DFT results

With r2SCAN meta-GGA, we obtain for hexagonal OZr (10-11) a workfunction of 3.14 eV.
With r2SCAN+rVV10, we obtain for LaTe2S (I41/amd) a G of 26 GPa and an elastic modulus of 65 GPa.
As measured, Se3Ta (P21/m) has a band gap of 0 eV (a metal, no gap). With optB86b-vdW, we obtain for Se3Ta (P21/m) a calculated VBM–CBM gap of 0.00 eV.
Calculations on C3Nb2Tc2 (101) (C2/m) with DFT (PBEsol) yield a surface energy of 2.17 J m-2.
With r2SCAN, at 300 K with vibrations, we obtain for BaF3LaO (P4/nmm) a V(300 K) from r2SCAN with phonon contributions of 18.05 Å³ per atom.
With DFT-LDA, we obtain for Cl2Hf2N3Ti2 (P-3m1) a G of 42 GPa and an elastic modulus of 109 GPa.
With DFT (PBEsol), we obtain for C2Mo2Ti (0001) (P-3m1) a surface energy of 2.96 J m-2.
Calculations on NbRu2Ti (P4/mmm) with DFT (PBEsol) yield a heat of formation of -0.47 eV per atom.
With HSEsol, we obtain for BeMgS2 (I-42d) a total magnetic moment per atom of 0.00 Bohr magnetons per atom.
Measurements on GeN2Zn (Pna21) find a band gap of 3.2 eV. With HSE06 hybrid DFT, we obtain for orthorhombic GeN2Zn a calculated VBM–CBM gap of 3.21 eV.
With r2SCAN meta-GGA, we obtain for CSiTa3 (Cmcm) a heat of formation of -0.68 eV per atom.
With r2SCAN+U, we obtain for B6FeO18Sr6Y (R-3) a bulk modulus K of 88 GPa.